First-principles data

compound	space group	system	functional	remark	result
Ga2AlPAs2	I-4m2	at 2 GPa	DFT (r2SCAN)	-	lowest optical phonon at the zone centre (negative if imaginary) 82.04 cm⁻¹; mean lattice thermal conductivity at 300 K 46.93 W/(m K); lattice thermal conductivity across the c axis at 300 K 52.11 W/(m K); mean lattice thermal conductivity at 300 K with a single isotope of each element 48.24 W/(m K)
orthorhombic WP2	-	(100)-plane biaxial strain: +2%, cell clamped out of plane	DFT-PBEsol	-	lowest optical phonon at the zone centre (negative if imaginary) 153.8 cm⁻¹
Ba2CaS3	P-3m1	-	PET-OMAD-S (machine-learned potential)	-	elastic constant C44 37.68 GPa; Poisson's ratio (Hill average) 0.259; longitudinal speed of sound in a polycrystal 4.619 km/s; transverse speed of sound in a polycrystal 2.635 km/s; elastic Debye temperature 285.4 K
Cs2NaAlBr5F	#107	-	DFT (r2SCAN)	-	mean electronic relative permittivity 2.944; long-wavelength refractive index (mean over directions) 1.716; birefringence (extraordinary less ordinary index) -0.039
Zn6TiO8 (zinc titanium oxide)	#225	-	DFT-PBEsol	-	bulk modulus 160 GPa
WFe2Ni intermetallic	#123	7.5 GPa	DFT (r2SCAN)	-	mean Fermi velocity 3.834 10⁵ m/s; spin polarisation near the Fermi level -54.16 %; largest spin moment on one atom 1.617 μB
HfZr2S6 (hafnium zirconium sulfide)	#162	-	PET-OMAD-S+D3(BJ) (machine-learned potential)	-	volume 20.4 Å³/atom
In2Ga3AlP6	P-4m2	-	GFN1-xTB (tight binding)	-	shear modulus (Hill average) 34.32 GPa; Young's modulus (Hill average) 88.89 GPa; elastic constant C11 123.6 GPa; elastic constant C12 35.38 GPa; elastic constant C13 57.29 GPa; elastic constant C33 103.1 GPa
MgCdAl4O8 (magnesium cadmium aluminum oxide)	#216	-	hybrid DFT (HSE06)	doubtful: it includes the strain energy of another functional's geometry	formation energy -2.84 eV/atom
In4AlGaN6 (indium aluminum gallium nitride)	#6	-	GFN1-xTB (tight binding)	-	shear modulus (Hill average) 35.64 GPa; Young's modulus (Hill average) 93.52 GPa; highest zone-centre vibration of the computed cell 483.0 cm⁻¹; Poisson's ratio (Hill average) 0.312; Vickers hardness (empirical estimate) 5.382 GPa; longitudinal speed of sound in a polycrystal 4.783 km/s
VB4 (vanadium boride)	#71	-	DFT (LDA)	-	density of states within about 0.2 eV of the Fermi level 0.329 states/eV per atom
Rb2Cd2SnTe4 (rubidium cadmium tin telluride)	#12	-	r²SCAN+SOC	-	volume 36.9 Å³/atom
Cd2MnI2Cl4	#12	-	r²SCAN+SOC	-	largest spin moment on one atom 4.511 μB; largest orbital moment on one atom, in size 0.004 μB
InGaGe2O7	#74	-	DFT (r2SCAN)	-	calculated band gap 1.79 eV
Cd3Hg3SeTe5	#25	-	hybrid DFT (HSE06)	-	calculated smallest direct gap 0.604 eV
Ga2AlN2Sb	#156	-	hybrid DFT (HSE06)	-	calculated band gap 0.00 eV
ScRh2Ni intermetallic	#123	-	hybrid DFT (HSE06)	-	calculated band gap 0.00 eV
SnGe5 (tin germanide)	#115	-	r²SCAN+rVV10	-	volume 24.5 Å³/atom
MgIr3 intermetallic	#44	6 GPa	DFT (r2SCAN)	-	lattice constant a 2.729 Å; lattice constant b 8.740 Å; lattice constant c 4.723 Å; density 17.71 g/cm³; mean distance to the nearest neighbour 2.644 Å; shortest distance from Ir to its first shell of neighbours 2.636 Å
Bi2SSe2	R-3m	-	r²SCAN+D4	-	volume 28.2 Å³/atom
SrPtGa2Si (strontium platinum gallium silicide)	#107	-	DFT-PBEsol	-	elastic constant C33 146.3 GPa; elastic constant C44 39.11 GPa; Drude plasma energy (mean over directions) 5.354 eV; Drude plasma energy (in the basal plane) 5.405 eV; Drude plasma energy (along c) 5.250 eV; resistivity times mean free path, ρλ (mean over directions) 12.85 10⁻¹⁶ Ω m²
K2NaPO4	I-4	-	DFT-PBEsol	without LO-TO splitting	highest zone-center phonon frequency 972 cm-1
GaSb (gallium antimonide)	-	sheared by +3.6% between the [001] and [110] axes	PET-MAD-S 1.6 (machine-learned potential)	-	energy relative to the unstrained cell 4.419 meV/atom; shear stress 1.379 GPa
InI (indium iodide)	#63	-	DFT (LDA)	-	calculated smallest direct gap 1.018 eV
ZrMoCN	#174	-	optB88-vdW	-	density of states within about 0.4 eV of the Fermi level 0.467 states/eV per atom
Ge6SSe4Te	#156	-	PET-OMat-S (machine-learned potential)	without LO-TO splitting	highest zone-center phonon frequency 246 cm-1
Nb3Pd intermetallic	#123	-	TPSS	-	mean Fermi velocity 3.703 10⁵ m/s; energy relative to the Pm-3n structure 45.77 meV/atom
SrScAgSe3	Cmcm	-	SevenNet-0 (machine-learned potential)	-	formation energy -1.41 eV/atom
Sc4AsSe3	#65	-	DFT (LDA)	-	volume 19.2 Å³/atom
HfSnO4 (hafnium tin oxide)	#14	-	DFT (r2SCAN)	-	lattice constant a 5.784 Å; lattice constant b 4.797 Å; lattice constant c 5.770 Å; density 8.093 g/cm³; mean distance to the nearest neighbour 2.064 Å; β of the conventional cell 112.2 °
HfSi (hafnium silicide)	#63	-	HISS	-	calculated band gap 0.00 eV
Ge7STe6	#166	-	DFT-PBEsol	-	formation energy -0.10 eV/atom